Mo$_2$PdV$_3$ [P4/mmm] / DFT-r2SCAN / spectral width of the indefinite-permittivity range 0.00 eV / average interband dielectric loss factor ε″ over the 800–2500 nm band 73